At the r2SCAN+rVV10 level, Cs₂Ca₃Br₈ (space group No. 12) shows an effective mass of holes in the b direction of 3.5 mₑ, a m*h,∥c of 9.2 mₑ and an effective mass of holes normal to the (100) plane of 38 mₑ.
At the DFT-r2SCAN level, KPbRhO4 (space group Imma) shows a m*h,∥c of 1.4 mₑ, an effective mass of holes in the b direction of 2.3 mₑ and a mh* along a of 5.1 mₑ.
At the r2SCAN+rVV10 level, TlSrHoCl₆ (space group No. 163) shows a hole eff. mass (ab plane) of 0.94 mₑ and a m*h,∥c of 0.98 mₑ.
According to r2SCAN+rVV10, K₂OsBr₆ (space group No. 139) has a hole eff. mass (ab plane) of 1.3 mₑ.
According to DFT-r2SCAN, CsSr2PaO5 (space group Immm) has a mh* along a of 7.9 mₑ, a m*h,∥c of 11 mₑ and an effective mass of holes in the b direction of 14 mₑ.
At the DFT-r2SCAN level, NbVCo₂Ge₂ (space group No. 6) shows a hole effective mass at 7° from the a axis of 1.3 mₑ, an effective mass of holes in the b direction of 1.5 mₑ and a valence-band hole effective mass at an angle of 7° to the reciprocal axis c* of 1.6 mₑ.
According to r2SCAN+U, LuFeO₃ (space group No. 185) has a hole eff. mass (ab plane) of 5.2 mₑ and a m*h,∥c of 2.0 mₑ.
According to DFT-r2SCAN, ZrO₂ (space group No. 12) has a hole mass 16° off [101] of 3.8 mₑ, an effective mass of holes in the b direction of 6.7 mₑ and a hole mass 19° off [101̄] of 14 mₑ.